OH-terminated m-HfO₂(1̄11) (terminal OH: 2.3 nm⁻², bridging OH: 2.3 nm⁻²), C atom (bonded to 3 H and C; one of 3 alike) of intact adsorbed dicobalt hexacarbonyl tert-butylacetylene, areal coverage of 0.76 per square nanometer
functional: r2SCAN on r2SCAN+rVV10 geometries
ground-state QTAIM charge of C: 0.07 e
range of initial-state C 1s core-level shifts among like atoms (max − min): 0.09 eV

bare (0001)-oriented ruthenium surface, C atom (bonded to 2 H, N and C; C-N 1.45 Å, C-C 1.53 Å) of intact adsorbed Zr(NEtMe)4, areal coverage of 0.63 per square nanometer
functional: r2SCAN on r2SCAN+rVV10 geometries
remark: the hole is probably overscreened in this small cell; a charge-transfer final state, so the main line may lie higher
Bader charge on C in the core-hole state, including the charge of the hole: -0.71 e
change in adsorbate Bader electron population from the ground state to the core-hole state (overestimates electron transfer): 0.64